Simulation summary

1. Ca3Au (Pnma): DFT-r2SCAN optical absorption per unit volume of a small spherical particle in water between 400 and 700 nm 59 μm²/μm³, optical absorption per unit volume of a small spherical particle in water between 700 and 1350 nm 6.4 μm²/μm³
2. RhY4Se3 (Cmmm): DFT-r2SCAN second-order elastic constant C44 32.5 GPa, second-order elastic constant C55 63.7 GPa, second-order elastic constant C66 29.9 GPa